{"formula": "MgO", "case": "Cu(Mg), sublattice concentration 1/16", "xc": "PBEsol", "net spin moment of the cell [μB]": 0.998, "largest spin moment on one atom [μB]": 0.602}
{"formula": "Al3PAsSb", "sg": "P3m1", "case": "neutral V(Sb), simulation box of 24 atoms", "xc": "PBEsol", "remark": "doubtful", "net spin moment of the cell [μB]": 0.999}
{"formula": "TaNbO5", "sg": "Pm", "case": "Mo(Nb), sublattice concentration 1/4", "xc": "PBE", "remark": "doubtful: the moment doesn't fit the electron count, so bands are partly filled on this k-mesh", "net spin moment of the cell [μB]": 0.778, "largest spin moment on one atom [μB]": 0.347}
{"formula": "MgSiO3", "sg": "R32", "case": "neutral V(Mg), simulation box of 40 atoms", "xc": "AM05", "net spin moment of the cell [μB]": 2, "largest spin moment on one atom [μB]": 0.362}
{"formula": "GaAlO3", "sg": "R32", "case": "neutral V(Al), simulation box of 40 atoms", "xc": "LDA", "net spin moment of the cell [μB]": 3, "largest spin moment on one atom [μB]": 0.232}
{"formula": "cubic spinel ZnIn2O4", "case": "neutral F(i), simulation box of 28 atoms", "xc": "PBE", "remark": "doubtful", "net spin moment of the cell [μB]": 0.358, "largest spin moment on one atom [μB]": 0.054}
{"formula": "GaAl3O6", "sg": "R3", "case": "Pb(Ga), sublattice concentration 1/4", "xc": "LDA", "net spin moment of the cell [μB]": 1, "largest spin moment on one atom [μB]": 0.496}
{"formula": "YNbO4", "sg": "P21", "case": "neutral Li(i), simulation box of 24 atoms", "xc": "revPBE", "net spin moment of the cell [μB]": 0.970, "largest spin moment on one atom [μB]": 0.352}